Q: What does optB88-vdW//r²SCAN+rVV10 give for the reaction [C4H9S]* + Ta(NMe2)5 → NMe2* + [C4H9S]Ta(NMe2)4 (Ta(NMe2)5 = pentakis(dimethylamido)tantalum) at a full inhibitor layer of butanethiol (bound by BuSH → C4H9S* + ½ H2; 6.1 per nm²) on clean Cu(111) (1.48 nm² cell) (remark: not checked against measurements; a surface atom is drawn up, over an unknown barrier; an inhibitor lifts off the surface, over an unknown barrier; includes a rearrangement of the surface; the top may be a constrained point on the way into the layer)?
A: The saddle-point energy relative to the isolated reactants is 1.98 eV.

Task: estimate the ωB97M-V//ωB97X-D3(BJ) result for gaseous VF (name: vanadium monofluoride) (remark: not checked against measurements).
Answer: ionization energy without geometry relaxation 7.37 eV, IE_ad 7.32 eV, vertical electron affinity 0.91 eV, adiabatic electron affinity (AEA) 0.94 eV and vertical detachment energy (VDE) of the anion 0.96 eV